Computed values

B on the N site next to a C dopant on a N site in h-boron nitride in #194 (at the measured lattice, charge 0, spin 1/2, about C1 symmetry, nucleus: B with 3 B at 1.59 to 1.76 Å and 1 C at 1.87 Å, part of the defect and with the most spin) was studied in HSE06 (remark: in a test radical the isotropic part was over 25% off the all-electron value), where its smallest-magnitude principal value of the ¹¹B hyperfine tensor equals -10.6 MHz, its boron-11 HFC principal value (second largest in magnitude) equals -12.8 MHz, its boron-11 HFC principal value (largest in magnitude) equals 69.6 MHz and its core-polarization contribution to the ¹¹B isotropic hyperfine coupling constant equals -35.6 MHz.